Computed values

A (100) slab of ordered Hf0.5Ti0.5GeSi (space group C2, monoclinic) (8.7 Å film) was studied in GGA-PBE (remark: doubtful), where its near-Fermi-level density of states (DOS, window half-width ≈ 0.2 eV) equals 0.466 states/eV per atom.
A (10-11) slab of scandium(III) oxide (space group R-3c, rhombohedral) (8.8 Å film) was studied in MACE-MPA-0 (machine-learned potential), where its surface energy σ equals 1.66 J m⁻².
Within GGA-PBE, a (100) slab of ordered Ga0.2Al0.8P (space group I-4, tetragonal) (13.1 Å film) is found to have a surface energy σ of 1.47 J m⁻².
A neutral Zr vacancy defect (Vac_{Zr}) (site 1 of 2) in ordered Hf0.25Zr0.75O2 (space group I-42m, tetragonal) (24-atom cell) was studied in GGA-PBE, where its calculated maximum gap around the Fermi energy equals 3.693 eV and its calculated E_gap (HOMO-LUMO) equals 0.000 eV.
Within MACE-MPA-0 (machine-learned potential), a neutral Ti vacancy defect (Vac_{Ti}) (next to 6 C) in Ti4C3N (space group R-3m, rhombohedral) (32-atom cell, from the pure elements) is found to have an E_f of 7.31 eV.
Within GGA-PBEsol, a (100) slab of ordered NiGe0.5Si0.5 (space group Pmn21, orthorhombic) (5.0 Å film) is found to have a surface energy σ of 1.86 J m⁻².
Within RPBE+D3, a (110) slab of AlCu (space group P4/mmm, tetragonal) (4.0 Å film) is found to have a calculated bandgap energy of 0.00 eV. In experiments on bulk AlCu (body-centered orthorhombic), the band gap is 0 eV (metallic, no gap).
Within PW91, TaWC2 (space group P4/mmm, tetragonal) is found to have a near-Fermi-level density of states (DOS, window half-width ≈ 0.4 eV) of 0.394 states/eV per atom.
Within GGA-PBE, a neutral Ge vacancy defect (Vac_{Ge}) in a sheet of GeSb2SeTe3 (28-atom cell, from the pure elements) is found to have an E_f of 1.36 eV.
Within PW91, a (10-10) slab of InGa5N6 (space group P31m, trigonal) (14.6 Å film) (remark: doubtful: it includes the strain energy of another functional's geometry) is found to have a surface energy σ of 1.76 J m⁻².
Within GGA-PBEsol, the (001) surface of Ni3In2Bi2 (space group C2/m) (5.1 Å film) is found to have a near-Fermi-level density of states (DOS, window half-width ≈ 0.2 eV) of 0.755 states/eV per atom.
A (001) slab of FeAs4 (space group C2/c, monoclinic) (8.9 Å film) was studied in PET-OMat-S (machine-learned potential), where its surface energy σ equals 0.56 J m⁻².
Within rev-vdW-DF2, a 2D sheet of GeBi2SeTe3 (space group R3m, rhombohedral) (2 layers) is found to have a calculated bandgap energy of 0.00 eV.
Within GGA-PBE, FeCoB2 (space group Amm2) is found to have a total magnetic moment per atom of 0.21 μB/atom.
The (110) surface of CaHfIrZn (space group F-43m) (7.0 Å film) was studied in GGA-PBEsol, where its near-Fermi-level density of states (DOS, window half-width ≈ 0.2 eV) equals 0.645 states/eV per atom.
ordered ZnS0.5Te0.5 (space group P3m1, trigonal) was studied in GGA-PBEsol, where its elastic stiffness coefficient c44 equals 21.93 GPa.